[ωB97X-D3(BJ)] intermediate minimum on the potential energy surface for the gas-phase ligand exchange Hf(CH₃O)₄ + Al(CH₃)₃ → Hf(CH₃O)₃(CH₃) + Al(CH₃O)(CH₃)₂, spin singlet, original and newly formed bonds coexisting: relative entropy at 298 K and 1 bar (vs. separated reactants) = -187.3 J/(mol K), sum of Hirshfeld atomic charges Σq over the fragment from reactant 1 = 0.12 e
[ωB97X-D3(BJ)] product complex of the gas-phase reaction Al(CH3CH(CH3)O)(CH3)2 + Si(OH)2(OSiH3)2 → Al(OSi(OH)(OSiH3)2)(CH3)2 + CH3CH(CH3)OH, singlet; second reactant: a molecular model of a geminal silanol; surface modeled: silica: relative entropy at 298 K and 1 bar (vs. separated reactants) = -232.9 J/(mol K), sum of Hirshfeld atomic charges Σq over the fragment from reactant 1 = 0.13 e
[ωB97X-D3(BJ)] post-reactive complex for TiF₄ + Si₂H₆ → TiHF₃ + SiH₃SiH₂F (ligand exchange, gas phase), spin multiplicity 1: relative entropy at 298 K and 1 bar (vs. separated reactants) = -125.6 J/(mol K), sum of Hirshfeld atomic charges Σq over the fragment from reactant 1 = -0.15 e
[ωB97X-D3(BJ)] association complex formed by ScCl₃ and SiH₂Cl₂ in the gas phase before they exchange ligands to yield ScHCl₂ and SiHCl₃, spin multiplicity 1: relative entropy at 298 K and 1 bar (vs. separated reactants) = -147.3 J/(mol K), length of the additional Sc-Cl bond between the two reactants = 2.57 Å, MBO of the extra Sc–Cl bond between the two reactants = 0.40, sum of Hirshfeld atomic charges Σq over the fragment from reactant 1 = -0.26 e
[ωB97X-D3(BJ)] reactant complex of the gas-phase protolysis MoH2Cp2 + HI → MoHCp2I + H2, spin multiplicity 1: relative entropy at 298 K and 1 bar (vs. separated reactants) = -132.0 J/(mol K), sum of Hirshfeld atomic charges Σq over the fragment from reactant 1 = 0.10 e
[ωB97X-D3(BJ)] reactant complex of the gas-phase reaction HfCpCl3 + Si(OH)2(OSiH3)2 → Hf(OSi(OH)(OSiH3)2)Cl3 + CpH, singlet; second reactant: a molecular model of a geminal silanol; surface modeled: silica: relative entropy at 298 K and 1 bar (vs. separated reactants) = -220.9 J/(mol K), sum of Hirshfeld atomic charges Σq over the fragment from reactant 1 = -0.08 e
[ωB97X-D3(BJ)] product complex of the gas-phase silylation Ir(EtCp)(chd) + SiH4 → Ir(SiH3)(chd) + EtCpH, singlet; EtCpH: 1-ethylcyclopentadiene, chd: 1,3-cyclohexadiene: relative entropy at 298 K and 1 bar (vs. separated reactants) = -165.2 J/(mol K), sum of Hirshfeld atomic charges Σq over the fragment from reactant 1 = 0.11 e
[ωB97X-D3(BJ)] the product complex of the gas-phase abstraction MoCl5 + SiCl3 → MoCl4 + SiCl4, triplet: relative entropy at 298 K and 1 bar (vs. separated reactants) = -166.4 J/(mol K), sum of Hirshfeld atomic charges Σq over the fragment from reactant 1 = -0.16 e, total spin population on the atoms of the first reactant = 2.00